Al<sub>8</sub>P<sub>5</sub>As<sub>3</sub> (Pm), constrained to the Ga<sub>8</sub>P<sub>5</sub>As<sub>3</sub> lattice by PBE -> direction-averaged hole mass m<sub>h</sub> (harmonic mean) 0.357 mₑ
Pb<sub>2</sub>TiHfO<sub>6</sub> (Amm2) by PBE -> direction-averaged hole mass m<sub>h</sub> (harmonic mean) 0.543 mₑ
HfZr<sub>3</sub>O<sub>8</sub> (Amm2), uniaxially strained by +1.5% along [100], zero transverse strain by PBEsol (remark: doubtful) -> direction-averaged hole mass m<sub>h</sub> (harmonic mean) 1.504 mₑ
Cs2Pb2ClBr5 (Fmm2), -1.6% biaxial strain in the (010) plane by LDA -> direction-averaged hole mass m<sub>h</sub> (harmonic mean) 0.217 mₑ, strain-induced change in total energy 2.928 meV/atom, average in-plane normal stress (+ tensile, − compressive) -0.847 GPa
K<sub>6</sub>O<sub>2</sub>BrI (P4/mmm) by PBE+D3(BJ) -> direction-averaged hole mass m<sub>h</sub> (harmonic mean) 1.234 mₑ
beta-Ge<sub>3</sub>N<sub>4</sub> (P6<sub>3</sub>/m) by r2SCAN (remark: doubtful) -> direction-averaged hole mass m<sub>h</sub> (harmonic mean) 5.491 mₑ
Al<sub>3</sub>GaAs<sub>4</sub> (P-43m), (111) in-plane biaxial strain of +1.5% by r2SCAN -> direction-averaged hole mass m<sub>h</sub> (harmonic mean) 0.210 mₑ
Sr<sub>2</sub>GaSbO<sub>6</sub> (Fm-3m), (110) in-plane biaxial strain of +2% by PW91 (remark: doubtful) -> direction-averaged hole mass m<sub>h</sub> (harmonic mean) 0.996 mₑ
MoO<sub>3</sub>, sheet, in-plane ε<sub>xx</sub> = ε<sub>yy</sub> = +0.75% by GLLB-SC -> direction-averaged hole mass m<sub>h</sub> (harmonic mean) 1.345 mₑ
Hf<sub>3</sub>ZrO<sub>8</sub> (P-4m2) by PBEsol (remark: doubtful) -> direction-averaged hole mass m<sub>h</sub> (harmonic mean) 1.193 mₑ
AlB<sub>5</sub>N<sub>6</sub> (Cm), (001) in-plane biaxial strain of +0.8% by GFN1-xTB (tight binding) (remark: doubtful) -> direction-averaged hole mass m<sub>h</sub> (harmonic mean) 2.188 mₑ
MgCdZn<sub>2</sub>O<sub>4</sub> (Amm2), uniaxially strained by +1.5% along [010], zero transverse strain by r²SCAN+D3(BJ) -> direction-averaged hole mass m<sub>h</sub> (harmonic mean) 0.673 mₑ, strain-induced change in total energy 1.208 meV/atom, σ<sub>uniaxial</sub> (tensile > 0) 2.354 GPa
K2AgSb (Cmcm) by PBE -> direction-averaged hole mass m<sub>h</sub> (harmonic mean) 1.326 mₑ
Ga<sub>6</sub>AlP<sub>3</sub>As<sub>4</sub> (R3m), -3% uniaxial deformation along [11-20] by PBEsol -> direction-averaged hole mass m<sub>h</sub> (harmonic mean) 0.165 mₑ, strain-induced change in total energy 7.988 meV/atom, σ<sub>uniaxial</sub> (tensile > 0) -3.914 GPa
6H-SiC, -1.5% uniaxial deformation along [0001] by PBEsol -> direction-averaged hole mass m<sub>h</sub> (harmonic mean) 0.513 mₑ; vs experiment: SiC (6H, P63mc): hole mass 1 m_e (p-type, Hall measurements)
BaPbZr<sub>2</sub>O<sub>6</sub> (Pmm2) by LDA (remark: doubtful) -> direction-averaged hole mass m<sub>h</sub> (harmonic mean) 1.684 mₑ
InAl<sub>3</sub>Sb<sub>4</sub> (Amm2), +1% uniaxial deformation along [001] by PBE -> direction-averaged hole mass m<sub>h</sub> (harmonic mean) 0.105 mₑ, strain-induced change in total energy 0.479 meV/atom, σ<sub>uniaxial</sub> (tensile > 0) 0.491 GPa
SrCaTi2O6 (P4mm), +3.6% biaxial strain in the (001) plane by LDA (remark: doubtful) -> direction-averaged hole mass m<sub>h</sub> (harmonic mean) 1.202 mₑ
Mo2S3Se, sheet, +0.5% biaxial strain in its plane by GFN1-xTB (tight binding) -> direction-averaged hole mass m<sub>h</sub> (harmonic mean) 1.259 mₑ, strain-induced change in total energy 0.515 meV/atom, mean in-plane stress (σ<sub>xx</sub> + σ<sub>yy</sub>)/2 (negative in compression) 0.515 N/m
Mg<sub>2</sub>SSe (R-3m), (11-20) in-plane biaxial strain of +2.4% by LDA -> direction-averaged hole mass m<sub>h</sub> (harmonic mean) 0.382 mₑ, strain-induced change in total energy 10.01 meV/atom, average in-plane normal stress (+ tensile, − compressive) 3.598 GPa
Zn<sub>2</sub>SSe (Cm), ε<sub>biax</sub> = +1% in the (100) plane, all other strains zero by r2SCAN -> direction-averaged hole mass m<sub>h</sub> (harmonic mean) 0.340 mₑ
Cs<sub>2</sub>PbGeI<sub>6</sub> (P4/mmm) by PBE -> direction-averaged hole mass m<sub>h</sub> (harmonic mean) 0.117 mₑ
Sc2O2S (I4/mmm) by r2SCAN -> direction-averaged hole mass m<sub>h</sub> (harmonic mean) 0.642 mₑ
Mg<sub>3</sub>F<sub>2</sub>Br<sub>4</sub> (I4/mmm), (001) in-plane biaxial strain of -1.2% by GLLB-SC -> direction-averaged hole mass m<sub>h</sub> (harmonic mean) 1.443 mₑ
2H-SnS<sub>2</sub> (P-3m1) by LDA -> direction-averaged hole mass m<sub>h</sub> (harmonic mean) 0.627 mₑ
rocksalt RbBr, at 2 gigapascals by r2SCAN -> direction-averaged hole mass m<sub>h</sub> (harmonic mean) 1.292 mₑ, melting point 1105 K; vs experiment: RbBr (NaCl type, Fm-3m) at ambient pressure: melting point 681 °C
WMoTe<sub>4</sub> (P-6m2) by LDA (remark: doubtful) -> direction-averaged hole mass m<sub>h</sub> (harmonic mean) 1.202 mₑ
Sn4S7Se (Cm), +3% biaxial strain in the (100) plane, other dimensions held by PBE+D3(BJ) -> direction-averaged hole mass m<sub>h</sub> (harmonic mean) 0.451 mₑ, strain-induced change in total energy 18.19 meV/atom, average in-plane normal stress (+ tensile, − compressive) 4.031 GPa
B2PSb (R3m) by r2SCAN -> direction-averaged hole mass m<sub>h</sub> (harmonic mean) 0.240 mₑ
Ag<sub>2</sub>ClI (P3m1) by revPBE+SOC -> direction-averaged hole mass m<sub>h</sub> (harmonic mean) 0.448 mₑ
HgInGaTe<sub>4</sub> (I-4), ε<sub>biax</sub> = +2.25% in the (001) plane, all other strains zero by LDA -> direction-averaged hole mass m<sub>h</sub> (harmonic mean) 0.140 mₑ
Suzuki phase Li<sub>6</sub>MgF<sub>8</sub>, (110) in-plane biaxial strain of +2% by PBEsol (remark: doubtful) -> direction-averaged hole mass m<sub>h</sub> (harmonic mean) 3.088 mₑ